First-principles data

amorphous Al$_{2}$O$_{3}$ surface with an OH density of 7.2 nm⁻², reaction [C4H12NSi]* + Mo(PhEt)2 → [C4H12NSi]Mo(PhEt)* + PhEt (Mo(PhEt)2 = bis(ethylbenzene)molybdenum) at a full inhibitor layer of bis(dimethylamino)dimethylsilane (bound by SiMe2(NMe2)2 + H* → SiC4H12N* + C2H7N; 1.8 per nm²), at a gas pressure of 10 Pa, in a 1.11 nm² simulation cell
functional: transition-state theory on r2SCAN+rVV10
remark: not checked against measurements; crowded by its periodic images; from a constrained structure, not a true saddle; one patch of a glass that a learned potential made; the slab has a lower form; with estimated vibrations
log10 of the net turnover frequency in s⁻¹ at 150 °C, neglecting competing reactions: -22.2
log10 of the net turnover frequency in s⁻¹ at 250 °C, neglecting competing reactions: -17.7
log10 of the net turnover frequency in s⁻¹ at 350 °C, neglecting competing reactions: -14.7

TiN(111) capped by 1 ML O in the next-layer N positions, with one in three O bearing H, reaction O-H* + Ru(tmm)(CO)3 → O-Ru(CO)3(tmm·H)* (Ru(tmm)(CO)3 = tricarbonyl(trimethylenemethane)ruthenium), at a gas pressure of 10 Pa, in a 0.93 nm² simulation cell
functional: transition-state theory on rev-vdW-DF2//r2SCAN+rVV10
remark: this method missed its lab check on sticking probabilities; a structure isn't fully relaxed; the product can fall back, so it assumes a further step that takes 1 s; the saddle may be that of another motion
log10 of the net turnover frequency in s⁻¹ at 150 °C, neglecting competing reactions: -11.9
log10 of the net turnover frequency in s⁻¹ at 250 °C, neglecting competing reactions: -10.2
log10 of the net turnover frequency in s⁻¹ at 350 °C, neglecting competing reactions: -10.6
log10 of the net turnover frequency in s⁻¹ at 450 °C, neglecting competing reactions: -11.0

amorphous Si$_{3}$N$_{4}$ with 4.3 NH$_{2}$ and 4.3 NH per 100 Å² of surface, reaction N-H* + Si3H8 → N-SiH2(SiH3)* + SiH4, at a gas pressure of 10 Pa, in a 1.16 nm² simulation cell
functional: transition-state theory on HSE06-D3(BJ)//r2SCAN+rVV10
remark: r2SCAN+rVV10 missed its lab check on sticking probabilities; its edge-sharing tetrahedra may be unusually reactive; one patch of a glass that a learned potential made; other bonds change too; the saddle may be that of another motion; the slab has a lower form
log10 of the net turnover frequency in s⁻¹ at 150 °C, neglecting competing reactions: -4.8
log10 of the net turnover frequency in s⁻¹ at 250 °C, neglecting competing reactions: -4.0
log10 of the net turnover frequency in s⁻¹ at 350 °C, neglecting competing reactions: -3.4
log10 of the net turnover frequency in s⁻¹ at 450 °C, neglecting competing reactions: -2.9

bare Cu(111) surface, reaction C2H5O* + H2O → EtOH + OH* at a full inhibitor layer of ethanol (bound by EtOH → C2H5O* + ½ H2; 4.7 per nm²), at a gas pressure of 10 Pa, in a 1.48 nm² simulation cell
functional: transition-state theory on optB88-vdW//r2SCAN+rVV10
remark: r2SCAN+rVV10 missed its lab check on layers' densities and losses; includes a rearrangement of the surface
log10 of the net turnover frequency in s⁻¹ at 150 °C, neglecting competing reactions: 0.5
log10 of the net turnover frequency in s⁻¹ at 250 °C, neglecting competing reactions: 1.5
log10 of the net turnover frequency in s⁻¹ at 350 °C, neglecting competing reactions: 2.1
log10 of the net turnover frequency in s⁻¹ at 450 °C, neglecting competing reactions: 2.3

amorphous SiO$_{2}$ surface with an OH density of 4.1 nm⁻², reaction O-H* + Mo(cht)(CO)3 → O-Mo(CO)3(cht·H)* (Mo(cht)(CO)3 = tricarbonyl(cycloheptatriene)molybdenum), at a gas pressure of 10 Pa, in a 1.45 nm² simulation cell
functional: transition-state theory on HSE06-D3(BJ)//r2SCAN+rVV10
remark: r2SCAN+rVV10 missed its lab check on sticking probabilities; a lower path may exist; one patch of a glass that a learned potential made; the product can fall back, so it assumes a further step that takes 1 s; the slab has a lower form
log10 of the net turnover frequency in s⁻¹ at 150 °C, neglecting competing reactions: -1.8
log10 of the net turnover frequency in s⁻¹ at 250 °C, neglecting competing reactions: -4.1
log10 of the net turnover frequency in s⁻¹ at 350 °C, neglecting competing reactions: -5.7
log10 of the net turnover frequency in s⁻¹ at 450 °C, neglecting competing reactions: -6.8

bare Mo(110) surface, reaction [C4H10O3P]* + Ru(tmm)(CO)3 → [C4H10O3P]Ru(tmm)(CO)2* + CO (Ru(tmm)(CO)3 = tricarbonyl(trimethylenemethane)ruthenium) at a full inhibitor layer of butylphosphonic acid (bound by BuPO3H2 → PC4H10O3* + ½ H2; 5.9 per nm²), less one molecule per cell,, at a gas pressure of 10 Pa, in a 1.54 nm² simulation cell
functional: transition-state theory on optB88-vdW//r2SCAN+rVV10
remark: not checked against measurements; from a constrained structure, not a true saddle; the final products' energy is unknown; the reference layer relaxed to a lower form; with estimated vibrations
log10 of the net turnover frequency in s⁻¹ at 150 °C, neglecting competing reactions: -56.5
log10 of the net turnover frequency in s⁻¹ at 250 °C, neglecting competing reactions: -46.3
log10 of the net turnover frequency in s⁻¹ at 350 °C, neglecting competing reactions: -39.3

bare W(110) surface, reaction MoOCl4 → MoOCl3* + Cl* at a full inhibitor layer of 3-hexyne (bound by hexyne → C6H9* + ½ H2; 3.4 per nm²), less one molecule per cell,, at a gas pressure of 10 Pa, in a 1.48 nm² simulation cell
functional: transition-state theory on r2SCAN+rVV10
remark: not checked against measurements; from a constrained structure, not a true saddle; with estimated vibrations
log10 of the net turnover frequency in s⁻¹ at 250 °C, neglecting competing reactions: 4.2
log10 of the net turnover frequency in s⁻¹ at 400 °C, neglecting competing reactions: 4.1
log10 of the net turnover frequency in s⁻¹ at 550 °C, neglecting competing reactions: 4.1

amorphous HfO$_{2}$ surface with an OH density of 6.7 nm⁻², reaction O-[C4H12NSi]* + Hf(OtBu)4 → O-Hf(OtBu)3* + [C4H12NSi]OtBu (Hf(OtBu)4 = tetrakis(tert-butoxo)hafnium) at a full inhibitor layer of bis(dimethylamino)dimethylsilane (bound by SiMe2(NMe2)2 + H* → SiC4H12N* + C2H7N; 1.7 per nm²), less one molecule per cell,, at a gas pressure of 10 Pa, in a 1.19 nm² simulation cell
functional: transition-state theory on rev-vdW-DF2//r2SCAN+rVV10
remark: not checked against measurements; crowded by its periodic images; from a constrained structure, not a true saddle; one patch of a glass that a learned potential made; with estimated vibrations
log10 of the net turnover frequency in s⁻¹ at 150 °C, neglecting competing reactions: -10.6
log10 of the net turnover frequency in s⁻¹ at 250 °C, neglecting competing reactions: -10.0
log10 of the net turnover frequency in s⁻¹ at 350 °C, neglecting competing reactions: -9.6

amorphous TiO$_{2}$ surface with an OH density of 4.1 nm⁻², reaction O-H* + SiMe2(NMe2)2 → O-SiMe2(NMe2)* + HNMe2 (SiMe2(NMe2)2 = bis(dimethylamino)dimethylsilane), at a gas pressure of 10 Pa, in a 1.46 nm² simulation cell
functional: transition-state theory on r2SCAN+rVV10
remark: this method missed its lab check on sticking probabilities; one patch of a glass that a learned potential made; the saddle may be that of another motion
log10 of the net turnover frequency in s⁻¹ at 150 °C, neglecting competing reactions: 4.2
log10 of the net turnover frequency in s⁻¹ at 250 °C, neglecting competing reactions: 2.8
log10 of the net turnover frequency in s⁻¹ at 350 °C, neglecting competing reactions: 1.5
log10 of the net turnover frequency in s⁻¹ at 450 °C, neglecting competing reactions: 0.6

bare Ru(10-10), reaction SiMe3(NMe2) → C5H14NSi* + H* (by C-H scission; SiMe3(NMe2) = (dimethylamino)trimethylsilane), 0.92 nm² cell, gas at 10 Pa
functional: transition-state theory on r2SCAN+rVV10
remark: this method missed its lab check on sticking probabilities; assumes that the H is carried off; r2SCAN+rVV10's magnetism here may be an artefact
log10 of the net turnover frequency in s⁻¹ at 150 °C, neglecting competing reactions: 4.4
log10 of the net turnover frequency in s⁻¹ at 250 °C, neglecting competing reactions: 4.3
log10 of the net turnover frequency in s⁻¹ at 350 °C, neglecting competing reactions: 4.3
log10 of the net turnover frequency in s⁻¹ at 450 °C, neglecting competing reactions: 4.3

amorphous WO$_{3}$ slab with a surface OH density of 4.1 per nm², modeling the native oxide on tungsten, reaction SiMe3(NMe2) → SiMe3* + NMe2* (SiMe3(NMe2) = (dimethylamino)trimethylsilane), at a gas pressure of 10 Pa, in a 1.46 nm² simulation cell
functional: transition-state theory on HSE06-D3(BJ)//r2SCAN+rVV10
remark: r2SCAN+rVV10 missed its lab check on sticking probabilities; one patch of a glass that a learned potential made; the product can fall back, so it assumes a further step that takes 1 s; with estimated vibrations
log10 of the net turnover frequency in s⁻¹ at 150 °C, neglecting competing reactions: -4.4
log10 of the net turnover frequency in s⁻¹ at 250 °C, neglecting competing reactions: -5.2
log10 of the net turnover frequency in s⁻¹ at 350 °C, neglecting competing reactions: -6.6
log10 of the net turnover frequency in s⁻¹ at 450 °C, neglecting competing reactions: -7.7

hydroxylated m-ZrO$_{2}$($\bar{1}$11) surface (4.5 bridging OH/nm²), reaction O-H* + HfCl4 → O-HfCl3* + HCl at a full inhibitor layer of butylphosphonic acid (bound by BuPO3H2 + OH* → PC4H10O3* + H2O; 4.5 per nm²), less one molecule per cell,, at a gas pressure of 10 Pa, in a 1.33 nm² simulation cell
functional: transition-state theory on ωB97M-V//r2SCAN+rVV10
remark: not checked against measurements; from a constrained structure, not a true saddle; other bonds change too; the reference layer relaxed to a lower form; the separated products may be too high; the true top may be higher; with estimated vibrations
log10 of the net turnover frequency in s⁻¹ at 150 °C, neglecting competing reactions: -0.2
log10 of the net turnover frequency in s⁻¹ at 250 °C, neglecting competing reactions: -0.3
log10 of the net turnover frequency in s⁻¹ at 350 °C, neglecting competing reactions: -0.2

Si(110) slab with one H adsorbed on each Si atom of the top layer, reaction Si-H* + Si2H6 → Si-SiH3* + SiH4, at a gas pressure of 10 Pa, in a 1.25 nm² simulation cell
functional: transition-state theory on optB88-vdW//r2SCAN+rVV10
remark: r2SCAN+rVV10 missed its lab check on sticking probabilities
log10 of the net turnover frequency in s⁻¹ at 150 °C, neglecting competing reactions: -24.6
log10 of the net turnover frequency in s⁻¹ at 250 °C, neglecting competing reactions: -19.8
log10 of the net turnover frequency in s⁻¹ at 350 °C, neglecting competing reactions: -16.5
log10 of the net turnover frequency in s⁻¹ at 450 °C, neglecting competing reactions: -14.0

disordered RuO2 layer on Ru(0001), with 3.8 OH per nm² (a model of ruthenium's native oxide), reaction O-[C3H9Si]* + Hf(NMe2)4 → O-Hf(NMe2)3* + [C3H9Si]NMe2 (Hf(NMe2)4 = tetrakis(dimethylamido)hafnium) at a full inhibitor layer of (dimethylamino)trimethylsilane (bound by SiMe3(NMe2) + H* → SiC3H9* + C2H7N; 2.5 per nm²), less one molecule per cell,, 1.57 nm² cell, gas at 10 Pa
functional: transition-state theory on rev-vdW-DF2//r2SCAN+rVV10
remark: not checked against measurements; from a constrained structure, not a true saddle; its electronic state is in doubt; one patch of a glass that a learned potential made; other bonds change too; the top may be a constrained point on the way into the layer; with estimated vibrations
log10 of the net turnover frequency in s⁻¹ at 150 °C, neglecting competing reactions: -25.8
log10 of the net turnover frequency in s⁻¹ at 250 °C, neglecting competing reactions: -21.9
log10 of the net turnover frequency in s⁻¹ at 350 °C, neglecting competing reactions: -19.2

amorphous MoO$_{3}$ with 4.1 × 10¹⁴ OH/cm² (model of Mo native oxide), reaction Hf(NMe2)4 → Hf(NMe2)3* + NMe2* (Hf(NMe2)4 = tetrakis(dimethylamido)hafnium) at a full inhibitor layer of (dimethylamino)trimethylsilane (bound by SiMe3(NMe2) + H* → SiC3H9* + C2H7N; 2.7 per nm²), less one molecule per cell,, at a gas pressure of 10 Pa, in a 1.46 nm² simulation cell
functional: transition-state theory on optB88-vdW//r2SCAN+rVV10
remark: not checked against measurements; from a constrained structure, not a true saddle; its electronic state is in doubt; one patch of a glass that a learned potential made; the product can fall back, so it assumes a further step that takes 1 s; with estimated vibrations
log10 of the net turnover frequency in s⁻¹ at 150 °C, neglecting competing reactions: -4.6
log10 of the net turnover frequency in s⁻¹ at 250 °C, neglecting competing reactions: -4.3
log10 of the net turnover frequency in s⁻¹ at 350 °C, neglecting competing reactions: -6.1

native copper oxide modeled as Cu$_{2}$O(100) with 5.6 bridging OH nm⁻², reaction O-H* + TiCl4 → O-TiCl3* + HCl, at a gas pressure of 10 Pa, in a 1.43 nm² simulation cell
functional: transition-state theory on optB88-vdW//r2SCAN+rVV10
remark: r2SCAN+rVV10 missed its lab check on sticking probabilities; includes a rearrangement of the surface; other bonds change too; with estimated vibrations
log10 of the net turnover frequency in s⁻¹ at 150 °C, neglecting competing reactions: 4.3
log10 of the net turnover frequency in s⁻¹ at 250 °C, neglecting competing reactions: 4.2
log10 of the net turnover frequency in s⁻¹ at 350 °C, neglecting competing reactions: 4.0
log10 of the net turnover frequency in s⁻¹ at 450 °C, neglecting competing reactions: 3.7